Within r²SCAN+rVV10, the reaction Ge-Ge + H2 → Ge-H + H-Ge of one molecule with one Ge-Ge bond in vitreous GeSe (at one 2.52 Å bond picked as typical, with the attacked Ge bonded to 4 Ge, and the leaving Ge to 2 Se and 2 Ge at angles of 85°, 114° and 120° to the bond, before the molecule comes) (remark: a learned potential made the glass) is found to have a Bader charge on the attacked Ge atom of 0.08 e and an AIM charge on the departing germanium atom of 0.54 e.